DFT results

Calculations on an In atom (neighbours O at 2.07, 2.08, 2.15, 2.17 and 2.18 Å; nearest metal In at 3.19 Å; 4.97 Å from the defect) at an O vacancy (charge +1; the missing O was bonded to 2 In, 1 Ga and 1 Zn; nearest metals In at 2.1 Å, In at 2.2 Å, Ga at 2.4 Å, Zn at 2.5 Å and In at 3.2 Å) in amorphous InGaZnO4 (a-InGaZnO4) with HSE06 on r2SCAN geometries (remark: a learned potential made the glass; this form is never the stable one in HSE06) yield a s-orbital spin population in the atom's PAW sphere of 0.002 electrons, a spin-up minus spin-down p occupancy of the atom's PAW sphere of 0.000 electrons and a d-projected spin population within the atomic PAW sphere of 0.001 electrons.